Crystal	System	Theory	Remark	Film thickness from the topmost atom of the uncoated substrate to the topmost atom of the monolayer, ignoring hydrogen [Å]
bare Ag(111)	ordered monolayer of the thiol C7H8S (R-SH → RS* + ½ H2, R = benzyl), 4.63 molecules per nm², 2 per cell	rev-vdW-DF2	this kind of calculation missed its lab check; without the metal adatoms that real thiolates bind	7.2
pristine TiN(100)	ordered monolayer of the alcohol C18H38O (R-OH → RO* + ½ H2, R = octadecyl), 4.48 molecules per square nanometre, with 2 in the computational cell	rev-vdW-DF2	this kind of calculation missed its lab check	20.0
hydroxylated α-Al2O3(1-102) (terminal OH: 4.1 per nm², bridging OH: 4.1 per nm²)	ordered monolayer of the silanetriol C4H12O3Si (O-H* + R-Si(OH)3 → O-Si(OH)2R* + H2O, R = butyl), 4.11 molecules per square nanometre, with 1 in the computational cell	rev-vdW-DF2	this kind of calculation missed its lab check; the silanes aren't cross-linked	4.7
bare Al(111) surface	ordered monolayer of the thiol C4H10S (R-SH → RS* + ½ H2, R = butyl), 4.15 molecules per square nanometre, with 2 in the computational cell	rev-vdW-DF2	this kind of calculation missed its lab check	6.1
bare NiAl(110)	ordered monolayer of the carboxylic acid C7HF5O2 (R-COOH → RCOO* + ½ H2, R = pentafluorophenyl), 4.33 molecules per nm², 2 per cell	rev-vdW-DF2	this kind of calculation missed its lab check	8.2
unpassivated (110) face of rutile-structured TiO2	ordered monolayer of the amine C6H7N (R-NH2 → RNH2*, R = phenyl), 5.23 molecules per square nanometre, with 2 in the computational cell	rev-vdW-DF2	this kind of calculation missed its lab check; sensitive to the slab's thickness; not every molecule is bonded to the surface	5.1
unpassivated (110) face of rutile-structured SnO2	ordered monolayer of the alcohol C12H26O (R-OH → RO* + H*, R = dodecyl, H* on a surface anion), 2.33 molecules per square nanometre, with 1 in the computational cell	rev-vdW-DF2	this kind of calculation missed its lab check; sensitive to the slab's thickness	6.9
pristine MgO(100)	ordered monolayer of the carboxylic acid C7H6O2 (R-COOH → RCOO* + H*, R = phenyl, H* on a surface anion), 3.79 molecules per square nanometre, with 2 in the computational cell	rev-vdW-DF2	this kind of calculation missed its lab check	6.8
bare Co(0001)	ordered monolayer of the carboxylic acid C12H24O3 (R-COOH → RCOO* + ½ H2, R = 11-hydroxyundecyl), 3.81 molecules per nm², 1 per cell	rev-vdW-DF2	this kind of calculation missed its lab check	12.7
Si(110) with a full monolayer of atomic H in atop positions	ordered monolayer of the alkyne C20H38 (Si-H* + R-C≡CH → Si-CH=CHR*, R = octadecyl), 3.19 molecules per square nanometre, with 2 in the computational cell	rev-vdW-DF2	this kind of calculation missed its lab check	15.5
bare AlN(10-10)	ordered monolayer of the carboxylic acid C13H10O2 (R-COOH → RCOO* + H*, R = biphenyl-4-yl, H* on a surface anion), 3.24 molecules per nm², 1 per cell	rev-vdW-DF2	this kind of calculation missed its lab check	8.3
bare rutile GeO2(110)	ordered monolayer of the thiol C10H5F17S (R-SH → RS* + H*, R = 1H,1H,2H,2H-perfluorodecyl, H* on a surface anion), 2.8 molecules per nm², 1 per cell	rev-vdW-DF2	this kind of calculation missed its lab check; sensitive to the slab's thickness	11.6
pristine RuAl(110)	ordered monolayer of the phosphonic acid C11H23O3P (R-PO(OH)2 → RPO3H* + ½ H2, R = undec-10-enyl), 3.99 molecules per square nanometre, with 1 in the computational cell	rev-vdW-DF2	this kind of calculation missed its lab check; r2SCAN+rVV10's magnetism here may be an artefact	12.3
bare wurtzite ZnO(10-10)	ordered monolayer of the carboxylic acid C13H23F3O2 (R-COOH → RCOO* + H*, R = 12,12,12-trifluorododecyl, H* on a surface anion), 2.98 molecules per square nanometre, with 1 in the computational cell	rev-vdW-DF2	this kind of calculation missed its lab check	12.1
bare Mo(110) surface	ordered monolayer of the alcohol C4H10O (R-OH → RO* + ½ H2, R = butyl), 4.77 molecules per square nanometre, with 1 in the computational cell	rev-vdW-DF2	this kind of calculation missed its lab check	5.7
bare hexagonal La2O3(0001)	ordered monolayer of the thiol C18H38S (R-SH → RS* + H*, R = octadecyl, H* on a surface anion), 2.99 molecules per square nanometre, with 2 in the computational cell	rev-vdW-DF2	this kind of calculation missed its lab check; includes a rearrangement of the surface	14.0
pristine GaN(10-10)	ordered monolayer of the carboxylic acid C5H10O2 (R-COOH → RCOO* + H*, R = butyl, H* on a surface anion), 4.06 molecules per square nanometre, with 2 in the computational cell	rev-vdW-DF2	this kind of calculation missed its lab check	6.0
4H-SiC(0001), with one OH on each top Si atom	ordered monolayer of the aminosilane C16H21NSi (O-H* + R-SiMe2(NMe2) → O-SiMe2R* + HNMe2, R = biphenyl-4-yl), 2.04 molecules per square nanometre, with 1 in the computational cell	rev-vdW-DF2	this kind of calculation missed its lab check; on the hexagonally stacked one of this polytype's two terraces; the reference surface relaxed to a lower form	6.9
bare Au(111) surface	ordered monolayer of the thiol C11H22S (R-SH → RS* + ½ H2, R = undec-10-enyl), 4.58 molecules per square nanometre, with 1 in the computational cell	rev-vdW-DF2	this kind of calculation missed its lab check; without the metal adatoms that real thiolates bind; without the herringbone reconstruction	12.9
bare tetragonal SrTiO3(001), SrO-ended	ordered monolayer of the thiol C10H5F17S (R-SH → RS* + H*, R = 1H,1H,2H,2H-perfluorodecyl, H* on a surface anion), 2.2 molecules per square nanometre, with 2 in the computational cell	rev-vdW-DF2	this kind of calculation missed its lab check	10.7
theta-TaN(0001) terminated by Ta	ordered monolayer of the carboxylic acid C19H38O2 (R-COOH → RCOO* + ½ H2, R = octadecyl), 5.38 molecules per square nanometre, with 2 in the computational cell	rev-vdW-DF2	this kind of calculation missed its lab check; a carboxylate has bent over, and binds through its carbon too	22.5
bare Pt(111) surface	ordered monolayer of the sulfonic acid C10H5F17O3S (R-SO3H → RSO3* + ½ H2, R = 1H,1H,2H,2H-perfluorodecyl), 2.5 molecules per square nanometre, with 1 in the computational cell	rev-vdW-DF2	this kind of calculation missed its lab check	12.2
bare Ti(0001) surface	ordered monolayer of the phosphonic acid C18H39O3P (R-PO(OH)2 → RPO3H* + ½ H2, R = octadecyl), 3.37 molecules per square nanometre, with 1 in the computational cell	rev-vdW-DF2	this kind of calculation missed its lab check; r2SCAN+rVV10's magnetism here may be an artefact; a packing with broken molecules is lower, so the layer may not last; without spin, though the layer may be magnetic	16.4
bare Rh(111) surface	ordered monolayer of the phosphonic acid C10H6F17O3P (R-PO(OH)2 → RPO3H* + ½ H2, R = 1H,1H,2H,2H-perfluorodecyl), 3.22 molecules per square nanometre, with 2 in the computational cell	rev-vdW-DF2	this kind of calculation missed its lab check	14.5
bare Cu(100) surface	ordered monolayer of the thiol C6H5F9S (R-SH → RS* + ½ H2, R = 1H,1H,2H,2H-perfluorohexyl), 3.16 molecules per square nanometre, with 1 in the computational cell	rev-vdW-DF2	this kind of calculation missed its lab check; without the metal adatoms that real thiolates bind	8.3
bare Ni(111) surface	ordered monolayer of the alcohol C10H5F17O (R-OH → RO* + ½ H2, R = 1H,1H,2H,2H-perfluorodecyl), 2.4 molecules per square nanometre, with 1 in the computational cell	rev-vdW-DF2	this kind of calculation missed its lab check	10.6
bare Nb(110) surface	ordered monolayer of the thiol C4H10S (R-SH → RS* + ½ H2, R = butyl), 4.34 molecules per square nanometre, with 1 in the computational cell	rev-vdW-DF2	this kind of calculation missed its lab check	6.2